compound, symmetry, case, theory, remark, result
α-Al2O3, R-3c, "Ru on Al's site, charge -1", GGA-PBEsol, -, distance from Ru to O (the 6 nearest O) 2.06 Å; stretching force constant between Ru and O (the 6 nearest O) 11.8 eV/Å²
amorphous InGaZnO4 generated with a cooling rate of 270 K/ps, -, "O atom (bonded to 1 In, 1 Ga and 1 Zn; 2.80 Å from the defect) at interstitial H (charge -1; as H on metal; nearest metals Ga at 1.7 Å, Zn at 1.8 Å, Zn at 2.6 Å, In at 3.0 Å and Ga at 3.1 Å)", r2SCAN meta-GGA, "not checked against measurements; a learned potential made the glass; usually not the lowest form at this charge; without the cell's charged background, about 0.2 eV higher per unit of positive charge; with the core hole its sign may differ", initial-state O 1s binding-energy shift (relative to its element's mean in the defect-free film) -0.39 eV; initial-state O 1s binding-energy shift (relative to the same atom without the defect) -0.11 eV
N_S + V_S pair on opposite faces of a free-standing 2H-WS2 monolayer, -, -, r²SCAN+rVV10, -, most stable charge with Fermi level in mid gap 0.00 e
"Si(100)-(2×1), with one H on each dimer atom", -, "etch step (*Si)2(*SiH)SiH + CF2(g) → (*Si)(*SiH)SiH-CF2-*Si (CF2 inserting into the Si-Si back bond), 1.18 nm² cell", ωB97M-V//r²SCAN+rVV10, not checked against measurements, adsorption energy before reaction (negative if bound) -0.22 eV; reaction energy (from the separated reactants to the product) -1.68 eV
uncovered (0001) face of ruthenium, -, "W atom (in Cl3W; bonded to 3 Cl, and to 4 Ru of the surface) of the adsorbed product of the step WCl4* → WCl3* + Cl* (earlier: WCl5 dissociates at its bond to Cl), adsorption density 0.99 nm⁻²", r²SCAN+rVV10, the product may have lower forms, shortest bond length W-Cl 2.32 Å; longest bond length W-Cl 2.57 Å; shortest bond length W-Ru (to the surface) 2.32 Å; longest bond length W-Ru (to the surface) 3.02 Å; height above the adsorbate-free surface's top heavy atom 1.9 Å
gas-phase reaction BMe2(OH) → BMe(OH) + Me, -, -, CCSD(T)//PBE0-D3(BJ), not checked against measurements, bond dissociation enthalpy at 298 K 428.1 kJ/mol
Rh deposition on an Rh(111) substrate by thermal ALD with sequential exposures to Rh(CH2CHCH2)(CO)2 and then CH3CH(CH3)OH, -, "doses: 10 Pa for 2 s then 100 Pa for 10 s, with 5 s purges", a mean-field microkinetic model on r²SCAN+rVV10//rev-vdW-DF2 (worse than guessing on published processes), "this model missed its lab check; the model has no sink for the precursor's carbon, so any that stays limits growth; the slab's lower magnetic state isn't used; unlimited, CVD-like growth from an endless supply of gas, with solid C favoured", net Rh growth per cycle (300 °C) 6.2 atoms/nm²; net Rh growth per cycle (400 °C) 220 atoms/nm²
monoclinic HfO2, P21/c, "In on Hf's site next to a vacancy of O, charge +2, spin 1/2, on the O site with 3 Hf at a mean 2.08 Å, about C1 symmetry, nucleus: Hf with 7 O at 2.03 to 2.23 Å, 2.19 Å from the atom with the most spin", PBEsol on HSE06 geometries, the isotropic part lacks core polarization, isotropic ¹⁷⁷Hf hyperfine coupling a -9.61 MHz; axial ¹⁷⁷Hf hyperfine coupling b (A∥ = a + 2b) 0.27 MHz
cleavage of free Ta(NH2)5⁺ into Ta(NH2)4 and NH2 with the charge remaining on Ta(NH2)4, -, -, ωB97M-V//ωB97X-D3(BJ), not checked against measurements, dissociation energy at 0 K 0.94 eV
non-crystalline In–Ga–Zn oxide with [In]:[Ga]:[Zn] = 3:1:1, -, "Zn atom (neighbours O at 1.96, 1.99, 2.01 and 2.38 Å; H at 1.66 Å; nearest metal Ga at 2.94 Å; 1.66 Å from the defect) at an O vacancy holding one H (charge -1; as H on metal; the missing O was bonded to 2 In and 2 Zn; nearest metals Zn at 2.0 Å, In at 2.3 Å, In at 2.4 Å, Ga at 2.5 Å and Zn at 2.6 Å)", r2SCAN meta-GGA, "such values missed their lab check; a learned potential made the glass; it may ionize in a larger cell; metals trap two of the electrons, and in HSE06 such forms are almost never as stable as charge +1", quadrupole coupling C_Q of ⁶⁷Zn 20.2 MHz; field-gradient asymmetry η 0.22
SiI(CH3)3* fragmentation step giving SiI(CH3)2* + CH3* on an Mo(110) slab, -, -, harmonic transition-state theory on rev-vdW-DF2, "this method missed its lab check on barriers; the path may rise further; only an estimate, as no saddle converged; further bonds break past the saddle", log10 of the forward rate constant in s⁻¹ (200 °C) 7.1; log10 of the forward rate constant in s⁻¹ (300 °C) 8.2; log10 of the forward rate constant in s⁻¹ (400 °C) 8.9; log10 of the reaction probability per collision from the gas (300 °C) 0.0
β-Ga2O3, C2/m, "native O interstitial adjacent to a native O interstitial, ground-state structure at each charge state q", r2SCAN meta-GGA, not checked against measurements, "relaxation volume (charge +2, Fermi level at the valence band top) 15.6 Å³; relaxation volume (charge +2, Fermi level at the conduction band bottom) 30.0 Å³; slope of the formation energy with tensile biaxial strain in the (001) plane (charge +2, Fermi level at the valence band top) -207 meV/%; slope of the formation energy with tensile strain under uniaxial stress along [100] (charge +2, Fermi level at the valence band top) 2 meV/%"
vertical stack of monolayer BN (top) and polar monolayer CuInP2Se6 (bottom), -, "cells: √7×√7 on 1×1, rotation: 19°, strained to fit: polar layer, its dipole: toward BN, its contact side: with Cu", rev-vdW-DF2, not checked against measurements, interlayer binding energy 15.96 meV/Å²; interlayer spacing between the facing atomic planes 3.440 Å; electrostatic potential step (vacuum above minus below) 0.492 V
5-layer stack of BN in Ab Bc Ca Bc Cb stacking, -, "stacking listed bottom to top, anions in uppercase", HSE06 on r²SCAN+rVV10 geometries, not checked against measurements, mean electrostatic potential at layer 2's atoms minus layer 1's (from the bottom) 133.5 mV; mean electrostatic potential at layer 3's atoms minus layer 2's (from the bottom) 114.9 mV; mean electrostatic potential at layer 4's atoms minus layer 3's (from the bottom) -112.7 mV; mean electrostatic potential at layer 5's atoms minus layer 4's (from the bottom) -22.9 mV
Si44N62H26 model of a-SiN:H with 20% hydrogen content, -, "one NO molecule, bottleneck of one cell, d(center–nearest atom) = 0.99 Å in the unperturbed host, guest–host d_min = 1.99 Å for N···Si", r²SCAN+rVV10, "not checked against measurements; the glass is a bond-switching model; the search can miss sites where the gas takes an electron or reacts; for the intact gas, which may also react with the glass; the gas reacts beyond the saddle; the gas is partly an ion, which semilocal DFT favours; some of the gas's spin passes to the glass", "barrier to permeation (highest point of the easiest path through the glass, relative to the free gas) 3.84 eV; barrier to diffusion (highest point of the easiest path through the glass, relative to the lowest site) 3.91 eV; zero-point correction to the barrier to permeation 0.07 eV"
GeCl4 adsorbed on hydroxylated monoclinic ZrO2(-111) with 4.5 × 10¹⁴ bridging OH per cm², -, associative (non-dissociative) adsorption at 0.75 nm⁻², r²SCAN+rVV10, not checked against measurements; a bond of the surface opens, adsorption energy (negative if bound) -2.03 eV
Si-Ge bond breaking by H2O in the water-solvated SiH2(OH)-GeH3 cluster model of SiGe, -, "neat H₂O, associative path, 3 added explicit H₂O", DLPNO-CCSD(T)/CBS//B3LYP-D4 plus ωB97M-V/SMD solvation, this method missed its lab check, "Gibbs energy of the reactant complex relative to the separated reactants (25 °C) 18.2 kJ/mol; Gibbs energy of the first intermediate relative to the separated reactants (adduct, 25 °C) 100.9 kJ/mol; Gibbs energy of the second intermediate relative to the separated reactants (with the bond broken and a new group on the center, 25 °C) 63.9 kJ/mol; Gibbs energy of the third transition state relative to the separated reactants (2 H transfers, 25 °C) 73.6 kJ/mol; Gibbs energy of the product complex relative to the separated reactants (25 °C) -72.3 kJ/mol"
an interstitial O2 molecule in amorphous In-Ga-Zn oxide (In:Ga:Zn = 5:1:3), -, "at a site beside a void where it rests at charge 0 as a triplet O2 molecule, with O bonded to no metal, and O bonded to In at 2.59 Å", r2SCAN meta-GGA, "a learned potential made the glass; not checked against measurements, and a related check on crystals missed; one site in one model; in a larger cell the conduction band may take its electrons", transition level below conduction band (0/-2) -0.07 eV; transition level below conduction band (-1/-2) -0.37 eV
CuAu-I ordered As2GaIn, -, "Si replacing Ga, In and Ga in alternate (001) planes (the real alloy is mostly random), charge +1, atom: In with 4 As at 2.62 to 2.66 Å, 4.2 Å from the defect", r2SCAN meta-GGA, -, Bader charge of In (ground state) 0.71 e; change in the Bader charge of In (from the perfect crystal) 0.00 e
adlayer of iPr-dad on Al/Ni-terminated NiAl(110), -, "1.64 nm² cell, iPr-dad: 1,4-diisopropyl-1,4-diazabutadiene", rev-vdW-DF2, not checked against measurements, mean adsorption energy per adsorbate (negative if bound) (0.6 per nm²) -2.15 eV; mean adsorption energy per adsorbate (negative if bound) (1.2 per nm²) -2.12 eV; mean adsorption energy per adsorbate (negative if bound) (1.8 per nm²) -1.98 eV; mean adsorption energy per adsorbate (negative if bound) (2.4 per nm²) -1.31 eV
"L12 Al3Zr(111) with a flat, clean surface", -, 1×1 surface unit cell, r2SCAN meta-GGA, -, relaxation of the top interlayer spacing (negative if it contracts) 3.9 %
amorphous SiO2 with 4.1 OH per nm², -, "reaction [C2H3O2]* + HfCl4 → Cl* + [C2H3O2]HfCl3 at a full inhibitor layer of acetic acid (bound by AcOH + OH* → C2H3O2* + H2O; 3.4 per nm²), less one molecule per cell,, 1.45 nm² cell, gas at 10 Pa", transition-state theory on HSE06-D3(BJ)//r²SCAN+rVV10, not checked against measurements; one patch of a glass that a learned potential made; the slab has a lower form; with estimated vibrations, log10 of the rate constant of the reaction from the adsorbed state in s⁻¹ (250 °C) -1.6
single Mg_Si defect 0.4 Å beneath the Si-terminated TaSi2(10-12) surface, -, -, rev-vdW-DF2, this method missed its lab check on pure metals, "substitution energy (Mg taken from solid Mg, Si returned to solid Si) 0.40 eV; segregation energy (from the like site 4.2 Å deep, negative if this site is favored) -1.12 eV"
the gas-phase dissociative electron attachment e⁻ + AlCl2(NEtMe) → AlCl2 + NEtMe⁻, -, -, ωB97M-V//ωB97X-D3(BJ), not checked against measurements, thermochemical threshold energy at 0 K 3.45 eV